When the reaction Si2H6* → 2 SiH3* on Rh(111) precovered with 2.5 Me-amd per nm² (1.57 nm² cell, Me-amd: N,N'-dimethylacetamidinate) is calculated with harmonic transition-state theory on r²SCAN+rVV10//rev-vdW-DF2 (remark: the same calculation in rev-vdW-DF2 missed its lab check on clean surfaces' barriers; the path may rise further; only an estimate, as no saddle converged; the slab's lower magnetic state isn't used; further bonds break past the saddle), the log10 of the reactive sticking coefficient at 300 °C, neglecting site blocking by the layer is -1.4.
When Li_Ti in a-Ti47N33O20 (mean over sites) is calculated with RPBE on r²SCAN geometries (remark: not checked against measurements; a learned potential made the glass; sites were chosen for an easy hop of the host's atom), the E_b(solute–V_Ti), neighbouring pair, positive for attraction is -0.32 eV, the vacancy exchange barrier with a neighboring Ti vacancy is 0.11 eV and the vacancy-mechanism activation energy referenced to Ti self-diffusion, ΔE_m − E_b with E_b positive for attraction is -0.45 eV.
We ran DFT-r2SCAN on Cl trapped at a vacancy of Mo in MoSi2 (I4/mmm) (remark: not checked against measurements) and found that its common logarithm of the vacancy content per matrix atom that puts half of the Cl in Cl–vacancy complexes at 100 °C is -79.0, its common logarithm of the vacancy content per matrix atom that puts half of the Cl in Cl–vacancy complexes at 400 °C is -43.7 and its common logarithm of the vacancy content per matrix atom that puts half of the Cl in Cl–vacancy complexes at 800 °C is -27.3.
We ran DFT-r2SCAN on S substituting for Ru at the coincidence interface of RuAl(110) with O-terminated α-quartz SiO2(0001) (substituting for Ru 2.4 Å from the interface plane, one solute atom per 1.26 nm², matched at 10:6 surface cells, rotated by 0°, SiO2 strained by 1.1% and -1%) (remark: not checked against measurements; an idealized interface, with no sites tried inside the SiO2; the partner has distorted; may not be fully relaxed; the host has moments that may be an artifact; the interface was relaxed in a higher electronic state) and found that its impurity segregation energy with respect to a substitutional lattice site in bulk RuAl (negative if bound) is -2.73 eV.
When a Hf_Al-Hf_Al pair in alpha-alumina (No. 167) (charge 0, spin 1, about Ci symmetry, nucleus: Al with 6 O at 1.84 to 2.01 Å, 3.57 Å from the atom with the most spin, mean of 2 alike) is calculated with r²SCAN on HSE06 geometries (remark: the ground state is unsure), the ²⁷Al quadrupolar coupling constant is -4.63 MHz and the spin density integrated over the atom's Voronoi cell is 0.003 electrons.
When an O atom (neighbours In at 2.06 Å (which has 6 O), In at 2.11 Å (5 O), In at 2.13 Å (7 O)) in amorphous In-Ga oxide (In:Ga = 2:1) (defect-free, quenched sample 3) is calculated with LAK ΔSCF on r²SCAN geometries (remark: not checked against measurements; a learned potential made the glass), the O 1s binding energy relative to the average for oxygen in the defect-free film is -0.70 eV.
We ran r²SCAN with half a core hole on an O atom (neighbours Zn at 2.07 Å (which has 4 O), In at 2.12 Å (4 O), In at 2.17 Å (6 O), In at 2.24 Å (6 O)) in amorphous ternary oxide containing indium and zinc in a mole ratio of 2 to 1 (defect-free, quenched sample 1, 1 eV broadening, energy scale calibrated to ZnO's measured peak) (remark: not checked against measurements; a learned potential made the glass) and found that its maximum cross-section σ_max of the 1st of 3 O K-edge absorption peaks is 0.99 Mb, its σ_peak (O K-edge, 2nd of 3 peaks) is 1.14 Mb and its O K-edge NEXAFS cross section at the 3rd of 3 maxima is 0.42 Mb.
We ran DFT-HSE06 on O_i near the SiO2/Si-strained Si0.5Ge0.5(001) interface (1.7 Å into the Si0.5Ge0.5 from interface 1, bonded to 2 Si at charge 0, bonded to 3 Si at charge -2) (remark: one site in one model) and found that its spin-only total magnetic moment of the supercell, charge state 0 is 0.00 μ_B, its shortest bond length of the O atom, to Si, charge state 0 is 1.640 Å and its atomic charge of O in the intrinsic atomic orbital basis, charge state 0 is -0.91 e.
We ran r²SCAN+rVV10 on a gain peak (mostly the scissor of NH2 bonded to Mo and N) in the infrared difference spectrum (after less before, reacting groups only, field normal to the surface, 20 cm-1 line width) of the step N2H4 → NHNH2* + H* (N2H4 dissociates at a bond to H) on clean Mo(110) surface (1.1 nm² cell) (remark: such values missed their lab check in r2SCAN+rVV10; the product may have lower forms) and found that its harmonic wavenumber is 1595 cm^-1.
We ran HSEsol on a Ga_Si-P_Si pair in low quartz (silica) (in its lowest form at each charge) (remark: not checked against measurements) and found that its (+/0) charge transition level above the VBM is 0.43 eV, its pressure coefficient of the (+1/0) charge transition level with respect to the valence band edge is 11 meV/GPa and its pressure derivative of the (+1/0) level depth below the conduction-band minimum is 93 meV/GPa.
When a C atom (bonded to 3 H and C; one of 6 alike) of intact adsorbed SiH2(NHtBu)2 on clean Cu(111) surface (coverage 0.67 per nm²) is calculated with r²SCAN on r²SCAN+rVV10 geometries (remark: the hole is probably overscreened in this small cell; a charge-transfer final state, so the main line may lie higher), the Bader charge on C in the core-hole state, including the charge of the hole is -1.10 e and the number of electrons gained by the adsorbate on core-hole formation from Bader analysis, which overestimates the charge transfer is 0.49.
We ran binary-encounter-Bethe (BEB) theory on G0W0 levels//ωB97X-D3(BJ) on gaseous TaEtCl2 (name: dichloro(ethyl)tantalum) (remark: not checked against measurements; a ground state's spin is unsure) and found that its total EI cross section (8 eV) is 0.0880 Å², its total EI cross section (10 eV) is 0.537 Å², its total EI cross section (12 eV) is 1.21 Å², its total EI cross section (15 eV) is 3.65 Å², its total EI cross section (20 eV) is 8.18 Å² and its total EI cross section (30 eV) is 13.9 Å².
We ran RPBE//rev-vdW-DF2 on the reaction SiH4* + I* → SiH3* + HI* on Si/Ti-terminated Ti5Si3(0001) (remark: not checked against measurements; the program warned about an electronic state) and found that its surface reaction energy ΔE, each adsorbate in its own cell is 2.31 eV.
We ran DFT-r2SCAN on Mn incorporated on an interfacial Ru lattice site in a commensurate RuAl(110)/Ti(0001) heterostructure (one solute atom per 1.26 nm², matched at 10:18 surface cells, rotated by 5.3°, Ti strained by -2.2% and -4.2%) (remark: not checked against measurements; an idealized interface, with no sites tried inside the Ti; the conductor would break within itself first) and found that its E_seg^FS, substitutional solute from bulk RuAl to the RuAl fracture surface (negative = bound) is -0.56 eV.
When the reaction SiH3CH3* → CH3* + SiH3* on Si-terminated Mo3Si(110) precovered with 8.9 Si per nm² (1.35 nm² cell) is calculated with RPBE//rev-vdW-DF2 (remark: the surface itself rearranges; it binds differently on the clean surface), the difference in gas-referenced transition-state energy between the covered and clean surfaces (covered − clean) is 1.59 eV.
We ran ωB97M-V/SMD//B3LYP-D4 on HCl attack on a NbO(OH)2-ONbO(OH)2 cluster representing Nb2O5 with Nb–O bond rupture in aqueous medium (3 further explicit waters, etchant at 1 mol/L, its parts already together, a path on which the metal first binds the new group) (remark: this method missed its lab check; includes the metal's uptake of water; the metal may hold too few waters; forms with a further bridge, which can be much lower, were left out) and found that its ΔG‡(TS1) vs. separated reactants (Nb–Cl formation, 25 °C) is -31.3 kJ mol⁻¹, its ΔG of the intermediate vs. separated reactants (bond intact, new ligand other than H2O on the metal, 25 °C) is -56.1 kJ mol⁻¹, its Gibbs free energy of TS2 (Nb–O bond cleavage) relative to the separated reactants at 25 °C is -18.5 kJ mol⁻¹ and its relative Gibbs energy of the post-reaction complex (25 °C, separated reactants as zero) is -32.2 kJ mol⁻¹.
We ran rev-vdW-DF2 on the band of the Si-N stretch of NH2 bonded to Ru and Si (mixed with the motion of the slab's own bonds; one mode per cell) at the reacting site after the step Ru(dmbd)(CO)3 → Ru(dmbd)(CO)2* + CO (dmbd = 2,3-dimethylbutadiene) on β-Si3N4(0001) with 6.0 NH2 and 6.0 NH per nm² (1.5 nm² cell) (remark: not checked against measurements; the product may have lower forms) and found that its infrared band strength per cell for out-of-plane polarisation is 40 km/mol.
When a Ca_Zr-N_O pair in monoclinic zirconia (charge +2, spin 1/2, on the O site with 3 Zr at a mean 2.09 Å, about C1 symmetry, nucleus: Zr with 7 O at 2.03 to 2.27 Å and 1 N at 2.58 Å, 2.58 Å from the atom with the most spin) is calculated with DFT-HSE06 (remark: the isotropic part is numerically unsure by about 3 MHz; the isotropic part lacks core polarization), the ⁹¹Zr Fermi contact term A_iso is -11.2 MHz.
We ran DFT-r2SCAN on the 14 O atoms (those within 4 Å of the defect) at an O vacancy holding one H (charge -1; as H on metal; the missing O was bonded to 3 Ga; nearest metals Ga at 1.9 Å, Ga at 2.0 Å, Ga at 2.2 Å, Ga at 3.0 Å and Ga at 3.2 Å) in amorphous-phase Ga2O3 (remark: not checked against measurements; a learned potential made the glass; metals trap two of the electrons; without the cell's charged background, about 0.2 eV higher per unit of positive charge) and found that its average initial-state O 1s BE shift vs. the same atoms in the defect-free cell is 0.10 eV.
When the decomposition of surface-bound CH3OH to surface-bound CH3O and H on Ru(10-15) with 5.9 coadsorbed C2H5 per nm² (1.35 nm² cell) is calculated with harmonic transition-state theory on r²SCAN+rVV10//rev-vdW-DF2 (remark: the same calculation in rev-vdW-DF2 missed its lab check on clean surfaces' barriers; the layer has a lower arrangement that the search missed; the search may have missed a lower arrangement of the layer; any barrier to entering the layer is left out), the log10 of the reactive sticking coefficient at 300 °C, neglecting site blocking by the layer is -2.5.
When H_i near the HfO2/GaAs(110) interface (0.2 Å into the GaAs from interface 2, the lower (110) face of GaAs against HfO2, bonded to 1 O at charge +1, bonded to 2 Hf at charge -1) is calculated with DFT-HSE06 (remark: one site in one model; its depth differs with its charge), the spin-only total magnetic moment of the supercell, charge state -1 is 0.00 μ_B, the shortest bond length of the H atom, to Hf, charge state -1 is 2.020 Å and the atomic charge of H in the intrinsic atomic orbital basis, charge state -1 is -0.29 e.
When the gas-phase ligand exchange Mo((CH3)3CN)2Cl2 + Si2H6 → MoH((CH3)3CN)2Cl + SiH3SiH2Cl is calculated with transition-state theory with Eckart tunneling on ωB97M-V//ωB97X-D3(BJ) (remark: not checked against measurements), the log10(k_∞/cm³ molecule⁻¹ s⁻¹) at 100 °C is -26.8, the log10(k_∞/cm³ molecule⁻¹ s⁻¹) at 200 °C is -24.4, the log10(k_∞/cm³ molecule⁻¹ s⁻¹) at 300 °C is -22.8 and the log10(k_∞/cm³ molecule⁻¹ s⁻¹) at 400 °C is -21.6.
We ran DFT-r2SCAN on an O atom (bonded to 1 In and 3 Zn; 3.59 Å from the defect) at an O vacancy holding two H (charge +2; as one H on metal and a hydroxyl; the missing O was bonded to 4 Zn; nearest metals Zn at 1.9 Å, Zn at 2.0 Å, Zn at 2.2 Å, Zn at 2.4 Å and Zn at 2.7 Å) in amorphous ternary oxide containing indium and zinc in a mole ratio of 1 to 5 (remark: such values missed their lab check; a learned potential made the glass) and found that its ¹⁷O C_Q is 5.04 MHz and its asymmetry parameter of the nuclear quadrupole interaction is 0.37.
We ran HISS on a Si vacancy with added 3 H near the interface of HfO2/SiO2 on Si0.75Ge0.25(001) strained to Si (3.1 Å into the Si0.75Ge0.25 from interface 1, the upper (001) face of Si0.75Ge0.25 against SiO2) (remark: one site in one model; a nearby site is lower; a lower state of another sort isn't counted; not checked against measurements) and found that its binding energy of 3 H relative to free atoms (positive = bound), in charge state -1 before and after is 9.41 eV and its binding energy relative to 3 free H atoms (positive if bound), Fermi level at mid-gap of Si0.75Ge0.25 is 9.81 eV.
When a P_C-Ti_Si pair in 4H-silicon carbide (on the quasi-cubic site of C and the quasi-cubic site of Si, net spin 0 μB at charge +1 and 1 μB at charge 0) is calculated with DFT-HSE06 (remark: such values missed their lab check), the full width at half maximum of the emission band at 0 K for hole capture at charge 0 is 0.39 eV.
When TS2 of Si–Si bond oxidation by HO2⁻(aq), Si(SiH3)(OH)2–SiH3 silicon model cluster (1 further explicit water, etchant at 1 mol/L, multistep oxidation; at this point: Si-O forms, Si-Si breaks, O-O breaks and H transfer) is calculated with ωB97M-V/SMD//B3LYP-D4, the Wiberg index of the scissile Si–Si bond to the leaving group is 0.66, the IAO atomic charge at the Si centre is 1.27 e and the leaving Si atom charge (IAO) is 0.27 e.
When the surface reaction CH3C(CH)O* + O* ⟶ CH3C(C)O* + OH* on the Pt(111) slab is calculated with harmonic transition-state theory on RPBE//rev-vdW-DF2 (remark: a lower path, on which other bonds change too, may exist), the log10 of the forward rate coefficient in s⁻¹ per surface site at 200 °C, for unit coverages of the reactants is -0.4, the log10 of the forward rate coefficient in s⁻¹ per surface site at 300 °C, for unit coverages of the reactants is 2.1, the log10 of the forward rate coefficient in s⁻¹ per surface site at 400 °C, for unit coverages of the reactants is 3.8 and the log₁₀(k_−1/s⁻¹), reverse step, per site with θ = 1 for each reacting adsorbate, T = 300 °C is -2.5.
When an Al_Si-P_Si pair in hafnon (hafnium silicate) (charge +1, spin 1/2, about Cs symmetry, nucleus: O with 1 Si at 1.63 Å and 2 Hf at 2.12 to 2.27 Å, 2.81 Å from the atom with the most spin, mean of 2 alike) is calculated with DD-PBE0 on HSE06 geometries, the isotropic hyperfine parameter a for ¹⁷O is -2.59 MHz, the ¹⁷O dipolar hyperfine coupling T (A∥ = a_iso + 2T) is -2.93 MHz, the ¹⁷O quadrupole coupling constant is -2.68 MHz and the spin density integrated over the atom's Voronoi cell is 0.014 electrons.
We ran DFT-r2SCAN on a Ga atom (bonded to 4 O; 3.21 Å from the defect) at interstitial H (charge -1; as a hydroxyl; nearest metals Ga at 2.5 Å, Ga at 2.6 Å, Ga at 2.8 Å, Ga at 3.0 Å and Ga at 3.2 Å) in amorphous ternary oxide containing indium and gallium in a mole ratio of 1 to 5 (remark: such values missed their lab check; a learned potential made the glass; metals trap two of the electrons, and in HSE06 such forms are almost never as stable as charge +1; includes a lasting rearrangement of the glass) and found that its C_Q (e²qQ/h) of ⁷¹Ga is -17.9 MHz and its asymmetry parameter of the nuclear quadrupole interaction is 0.33.
We ran LAK with a full core hole on r²SCAN geometries on a hydroxyl's O at interstitial H (charge +1) in amorphous ternary oxide containing indium and zinc in a mole ratio of 1 to 2 (remark: such values missed their lab check; a learned potential made the glass; some sites aren't minima in HSE06; some sites include a lasting rearrangement of the glass) and found that its mean O K-edge XAS centroid shift for the 9 sites bonded to 1 In and 2 Zn, relative to the same atom in the defect-free structure is 0.97 eV and its shift of the O K-edge absorption centroid relative to the same atom without the defect, mean over the 6 sites bonded to 3 Zn is 1.13 eV.
When a lone Re adatom at a B-type step edge on the Re(0001) surface is calculated with transition-state theory on r²SCAN+rVV10 (remark: this method missed its lab check on barriers), the rate constant k(25 °C) per path for terrace hops is 7200 s⁻¹, the rate constant k(100 °C) per path for terrace hops is 370000 s⁻¹, the rate constant k(250 °C) per path for terrace hops is 3.4e+07 s⁻¹ and the rate constant k(400 °C) per path for terrace hops is 4.1e+08 s⁻¹.
When Fe migration by the vacancy mechanism in VN (P-6m2) (on V's site, paired with a vacancy of V) is calculated with RPBE on r²SCAN geometries (remark: not checked against measurements; activation energies built on it missed their lab check), the migration barrier within the (001) plane is 2.18 eV, the upper-bound activation energy for migration in three dimensions is 2.59 eV and the highest saddle-point energy for solute jumps, relative to the most stable solute–vacancy pair is 1.83 eV.